Calculated properties

r²SCAN+rVV10 predicts that Pca2₁ Hf$_{0.5}$Zr$_{0.5}$O$_{2}$ with 3.12% Ca on cation sites, compensated by vacancies on 1.56% of O sites ((001) film with ε$_{xx}$ = ε$_{yy}$ = +1% in the film plane, one Zr$_{16}$Hf$_{15}$CaO$_{63}$ SQS supercell, homogeneous reversal via space group Pbcm, O atoms traversing the cation planes) has a volume per cation site (at the transition state) of 33.20 Å³ and a calculated band gap (at the transition state) of 3.65 eV.
r²SCAN+rVV10 gives o-ZrO$_{2}$:Ge (Pca2₁, 6.25% of cations) with the dopants filling successive neighbouring cation planes stacked along [010] (Zr$_{30}$Ge$_{2}$O$_{64}$ simulation cell under stress-free conditions, homogeneous 180° switching through the Pbcm structure with oxygen crossing the metal-atom planes) a volume per cation site (at the transition state) of 32.79 Å³ and a calculated band gap (at the transition state) of 3.62 eV.
r²SCAN+rVV10 predicts that Ce-substituted Hf$_{0.5}$Zr$_{0.5}$O$_{2}$ with the tetragonal P42/nmc structure and an Ce cation fraction of 18.8% (zero pressure, one Hf$_{13}$Zr$_{13}$Ce$_{6}$O$_{64}$ SQS) (remark: the tetragonal cell is distorted, and is tetragonal only on average) has a volume per cation site of 34.74 Å³.
r²SCAN+rVV10 predicts that Ca-Ti codoped zincblende GaN with 16.7% and 16.7% of the cations replaced, respectively (zero pressure, one Ga$_{32}$Ca$_{8}$Ti$_{8}$N$_{48}$ SQS) has a volume per cation site of 24.75 Å³.
r²SCAN+rVV10 predicts that GaN, layered hexagonal, buckling suppressed by constraint, La dopant on 8.33% of cation sites (lattice-matched in plane to wurtzite (0001), biaxially strained by +3%, one SQS supercell (Ga$_{44}$La$_{4}$N$_{48}$)) has a volume per cation site of 23.79 Å³, a c/a ratio of 1.467 and a mean in-plane stress (positive if tensile) of -3.0 GPa.
r²SCAN+rVV10 predicts that Y+Ta co-substituted ZrO$_{2}$ with the tetragonal P42/nmc structure (cation-site fractions: 12.5% Y, 12.5% Ta) (zero pressure, one Zr$_{24}$Y$_{4}$Ta$_{4}$O$_{64}$ SQS) has a volume per cation site of 33.97 Å³.
r²SCAN+rVV10 gives wurtzite-type AlN with gallium substituted on 83.3% of the cation sites (zero external stress, single Ga$_{40}$Al$_{8}$N$_{48}$ SQS cell, concerted ferroelectric switching via layered hexagonal geometry) a volume per cation site (at the transition state) of 21.74 Å³, a c/a ratio (at the transition state) of 1.400 and a calculated band gap (at the transition state) of 2.18 eV.
r²SCAN+rVV10 gives wurtzite GaN with Ca on 8.33% of the cation sites and Si on 8.33% of the cation sites (stress-free, one quasi-random Ga40Ca4Si4N48 cell, uniform polarization reversal through the layered hexagonal structure) a volume per cation site (at the transition state) of 22.36 Å³, a c/a ratio (at the transition state) of 1.361 and a calculated band gap (at the transition state) of 1.85 eV.
r²SCAN+rVV10 predicts that polar orthorhombic HfO$_{2}$ (space group Pca2_1) with 12.5% of the cations replaced by Sc and 12.5% by Ta (zero pressure, single Hf$_{24}$Sc$_{4}$Ta$_{4}$O$_{64}$ SQS realization, uniform (no nucleation or domain walls) switching through the tetragonal phase) (remark: the tetragonal structure is distorted) has a volume per cation site (at the transition state) of 32.97 Å³ and a calculated band gap (at the transition state) of 4.30 eV.
r²SCAN+rVV10 gives Pca2₁ Hf$_{0.5}$Zr$_{0.5}$O$_{2}$ with 6.25% Gd on cation sites, compensated by vacancies on 1.56% of O sites (film orientation (111), biaxial strain 0%, one Hf$_{15}$Zr$_{15}$Gd$_{2}$O$_{63}$ SQS, switching path: uniform, via tetragonal) (remark: 4f levels left out) a volume per cation site (at the transition state) of 33.89 Å³ and a calculated band gap (at the transition state) of 4.13 eV.
r²SCAN+rVV10 predicts that polar o-HfO$_{2}$ with 6.25% of the cations replaced by Ce (stress-free boundary conditions, one quasirandom Hf$_{30}$Ce$_{2}$O$_{64}$ simulation cell, whole-cell polarization switching that swaps polar and spacer layers) (remark: another path to the same state is lower) has a volume per cation site (at the transition state) of 35.68 Å³ and a calculated band gap (at the transition state) of 2.47 eV.
r²SCAN+rVV10 gives Pca2₁ ZrO$_{2}$ with 6.25% Sc on cation sites, compensated by vacancies on 1.56% of O sites ((111) film, in-plane biaxial strain +3%, a single quasi-random Zr$_{30}$Sc$_{2}$O$_{63}$ configuration, best (lowest) unconstrained path found for reversing P in 32 f.u.) (remark: the polar phase is strongly distorted) a volume per cation site (at the transition state) of 34.79 Å³ and a calculated band gap (at the transition state) of 4.08 eV.
r²SCAN+rVV10 gives polar o-ZrO$_{2}$ with 6.25% of the cations replaced by Si ((111) layer biaxially strained by -1%, one Zr$_{30}$Si$_{2}$O$_{64}$ quasirandom cell, no configurational averaging) a volume per cation site of 33.48 Å³, a mean polar displacement of the anions from their fluorite sites of 0.219 Å and a mean in-plane stress (positive if tensile) of -3.9 GPa.
r²SCAN+rVV10 predicts that polar orthorhombic (Pca21) ZrO2 with Ca on 3.12% of the cation sites and compensating vacancies on 1.56% of the O sites ((111) film at +1% biaxial strain, one quasi-random Zr31CaO63 cell, uniform polarization reversal with oxygen crossing the cation planes, through Pbcm) has a volume per cation site (at the transition state) of 33.85 Å³ and a calculated band gap (at the transition state) of 3.81 eV.
r²SCAN+rVV10 gives GaN, layered hexagonal, buckling suppressed by constraint, La dopant on 33.3% of cation sites (lattice-matched in plane to wurtzite (0001), biaxially strained by +3%, one SQS supercell (Ga$_{32}$La$_{16}$N$_{48}$)) a volume per cation site of 29.66 Å³, a c/a ratio of 1.551 and a mean in-plane stress (positive if tensile) of -1.7 GPa.
r²SCAN+rVV10 gives the antipolar Pbca phase of Hf$_{0.5}$Zr$_{0.5}$O$_{2}$ with Mg substituted on 3.12% of the cation sites and 1.56% of the O sites vacant for charge compensation (in-plane lattice fixed to the polar phase's (111) plane at -2% biaxial strain, most stable orientation of this phase, one Zr$_{16}$Hf$_{15}$MgO$_{63}$ special quasirandom structure) a volume per cation site of 32.65 Å³ and a mean in-plane stress (positive if tensile) of -6.9 GPa.